According to r2SCAN, MgZn4S4Te [P1] has a harmonic mean of the directional hole effective masses of 0.485 mₑ, a frequency of the highest optical mode at Γ in the computed cell of 355.2 cm^-1 and an alloy formation enthalpy from the I-4 parent compounds Zn5S4Te and Mg5S4Te of 10.02 meV atom⁻¹.
At the PBEsol level, orthorhombic Zr2CO [Pmma] shows a density of states within about 0.2 eV of the Fermi energy of 0.263 states/eV per atom, a G_Hill of 135.0 GPa, a VRH Young's modulus of 337.2 GPa, a VRH Poisson's ratio of 0.249, a longitudinal sound velocity vl (polycrystalline) of 7.520 km s⁻¹ and an aggregate shear-wave velocity VS of 4.349 km s⁻¹.
At the PET-MAD-S 1.6 (machine-learned potential) level, rhombohedral Na2KP [R3m] shows a G_Hill of 10.18 GPa, a VRH Young's modulus of 25.25 GPa, an elastic stiffness constant C11 of 48.43 GPa, an elastic stiffness constant C12 of 14.08 GPa, an elastic stiffness constant C13 of 1.39 GPa and an elastic stiffness constant C33 of 26.07 GPa.
According to r2SCAN, orthorhombic Pt2MoTa [Cmmm] has a theoretical electronic band gap of 0.00 eV.
According to HSE06, Ga2SSe2 [Imm2] has a theoretical electronic band gap of 2.43 eV.
At the PBEsol level, LaInO3 [P63/mmc] (at 4 GPa) shows a theoretical lowest direct bandgap of 2.591 eV.
According to rev-vdW-DF2, Ag2AuIn [P4/mmm] has an enthalpy of formation of -0.09 eV atom⁻¹.
At the r2SCAN level, orthorhombic Hf3BN2 [Immm] (biaxially strained by -1.5% in the (001) plane) shows a longest B–X distance (X = first-shell neighbor) of 2.317 Å and a lattice strain Δd/d0 of the (001) planes of 0.809 %.